Computed values

Formula & Symmetry & Case & Functional & Remark & Result \\
\hline
SiH4 on the bare gold (111) surface & - & 0.86 intact molecules per nm² & r²SCAN+rVV10 & this method missed its lab check; the real surface's reconstruction is left out & adsorption energy, defined as E(adsorbate/surface) − E(surface) − E(free adsorbate) -0.33 eV \\
Li/Ga co-substituted wurtzite ZnO with cation-site fractions of 4.17% Li and 4.17% Ga & - & zero external stress, random alloy modelled by one Zn44Li2Ga2O48 SQS & HSE06 & not checked against measurements & thickness coupling coefficient kt² 7.3 % \\
a-In-Zn-O (cation ratio In:Zn = 5:1) & - & O atom (bonded to 3 In; 2.92 Å from the defect) (the lower in coupling of 2 such) at interstitial H (charge -1; as H on metal; nearest metals In at 1.8 Å, In at 2.6 Å, In at 2.7 Å, In at 3.0 Å and In at 3.1 Å) & LAK on r²SCAN geometries & such values missed their lab check; a learned potential made the glass; usually not the lowest form at this charge & C_Q(¹⁷O) -4.02 MHz \\
Ir(100) slab with a single Sb-for-Ir substitution at 3.8 Å depth & - & - & rev-vdW-DF2 & the real surface reconstructs, unlike this one & height of the antimony atom over the uppermost atoms of the pristine surface -3.75 angstrom; Sb off-centering distance 0.02 angstrom; shortest Sb–Ir distance 2.77 angstrom; atoms-in-molecules (AIM) charge of antimony 0.91 e; maximum host-atom displacement 0.08 angstrom \\
CaF2(111) slab & - & reaction Ca(acac)* + F* + Sn(acac)2(g) → Ca(acac)2* + SnF(acac)(g) at a top Ca atom (originally bonded to 7 F), periodic surface cell, 1.52 nm² in area & rev-vdW-DF2//r²SCAN+rVV10 & not checked against measurements; crowded by its periodic images & reaction energy for uptake of the ligand 0.24 eV \\
antipolar o-ZrO2 (Pbca) containing 6.25% La and 6.25% Gd on a cation basis plus compensating V_O on 3.12% of the O sublattice & - & zero external stress, random alloy modelled by one Zr28La2Gd2O62 SQS & r²SCAN+rVV10 & not checked against measurements & smallest pseudocubic lattice constant 5.142 angstrom; intermediate-length cell edge in the pseudocubic setting 5.156 angstrom; largest of the three pseudocubic cell lengths 5.269 angstrom \\
fluorinated β-Ga2O3(010) with 11.6 F/nm² & - & reaction Ga(NMe2)2* + F* → Ga vacancy + GaF(NMe2)2(g) at a top Ga atom (originally bonded to 3 F and 2 O), periodic surface cell, 1.37 nm² in area & rev-vdW-DF2//r²SCAN+rVV10 & not checked against measurements; a state may be metastable; the surface is metastable, as it has a lower form & desorption energy (E_des) of the etch product 4.83 eV \\
single Ni adatom on a freestanding 1T-PtSe2 monolayer & - & - & rev-vdW-DF2 & not checked against measurements & binding energy of the free neutral atom to the sheet (positive if bound) 2.98 eV \\
Nb & Im-3m, #229 & free-standing wire, 0.83 nm across and running along [110],, 14 atoms/cell, 300 K, I ∥ wire axis & r2SCAN & not checked against measurements; magnetic here, unlike the bulk, perhaps spuriously; functionals differ widely on its moments & conductance in the ballistic limit (Fermi energy shifted by -0.2 eV) 5.09 G₀; conductance in the ballistic limit (Fermi energy shifted by -0.1 eV) 5.26 G₀; conductance in the ballistic limit (Fermi energy shifted by +0.1 eV) 5.15 G₀; conductance in the ballistic limit (Fermi energy shifted by +0.2 eV) 5.25 G₀ \\
reaction SiC* → C* + Si* on Si-terminated PtSi(011) (axes b < a < c) & - & - & r²SCAN+rVV10//rev-vdW-DF2 & the same calculation in rev-vdW-DF2 missed its lab check & activation energy (Ea) relative to the adsorbed reactant state 1.26 eV \\
gas-phase dissociation La(OMe) → La + OCH3 & - & - & PBE0-D3(BJ)//ωB97X-D3(BJ) & not checked against measurements; an atom's spin-orbit lowering may be too small & bond cleavage energy at 0 K 4.72 eV \\
S at the coincidence interface of Ru(0001) with β-Si3N4(0001) & - & substituting on the most open Ru site, one solute atom per 1.58 nm², matched at 25:3 surface cells, rotated by 30°, Si3N4 strained by 2.6% and 2.6% & r2SCAN & not checked against measurements; an idealized interface, with no sites tried inside the Si3N4 & segregation energy from substitutional solution in bulk ruthenium (negative when the solute is bound) -2.18 eV \\
bilayer of a-Al2O3 on top of a-InGa3Zn2O8 & - & mean line of the regular Ga atoms inside the amorphous InGa3Zn2O8 in a stack & PBEsol on HSE06 geometries & one small model of the interface & standard deviation of the initial-state Ga 2p core-level shift across atoms 0.25 eV \\
amorphous InGaZnO4 of low density (5.24 g/cm³) & - & O atom (bonded to 2 Ga and 1 Zn; 3.85 Å from the defect) at interstitial H (charge +1; as a hydroxyl; nearest metals Ga at 2.4 Å, Ga at 2.5 Å, Zn at 2.9 Å, Zn at 3.1 Å and Ga at 3.2 Å) & r2SCAN & not checked against measurements; a learned potential made the glass; without the cell's charged background, about 0.2 eV higher per unit of positive charge; with the core hole its sign may differ & initial-state O 1s core-level shift (CLS) from the mean O binding energy in the defect-free film 0.20 eV; initial-state O 1s core-level binding energy shift relative to the same atom in the defect-free structure 0.17 eV \\
isolated Bi atom on a suspended pristine GaS monolayer & - & - & HSE06+rVV10 on r²SCAN+rVV10 geometries & the same calculation in r2SCAN+rVV10 missed its lab check & binding energy at the most stable site, relative to the free atom (positive = bound) 0.24 eV; ΔETS for atom permeation, referenced to the gas-phase atom 2.95 eV \\
a-HfO2 with an OH site density of 6.7 sites/nm² & - & reaction O-[C4H12NSi]* + HfCl4 → O-HfCl3* + [C4H12NSi]Cl at a full inhibitor layer of bis(dimethylamino)dimethylsilane (bound by SiMe2(NMe2)2 + H* → SiC4H12N* + C2H7N; 1.7 per nm²), 1.19 nm² of surface per supercell & r²SCAN+rVV10 & not checked against measurements; an unconfirmed saddle; one patch of a glass that a learned potential made & TS energy relative to separated reactants 0.92 eV; activation barrier from the adsorbed state 3.12 eV \\